First-principles data

Q: What does r2SCAN+rVV10 give for the band of the bend of OH bonded to Si (mixed with the Si-O stretch of OH bonded to Si; the lower in wavenumber of 2 such; 3 modes per cell) at the reacting site after the step O-H* + Hf(OiPr)4 → O-Hf(OiPr)3* + iPrOH on alpha-cristobalite SiO2 (101) surface carrying 4.9 × 10¹⁴ single silanols/cm² (1.6 nm² cell) (remark: such values missed their lab check in r2SCAN+rVV10; the product may have lower forms)?
A: The lowest harmonic normal-mode frequency within the band is 862 cm⁻¹, the max. harmonic freq. in the band is 902 cm⁻¹, the harmonic vibrational wavenumber for light polarised along the surface normal is 893 cm⁻¹ and the band position (harmonic, electric vector parallel to the surface) is 874 cm⁻¹.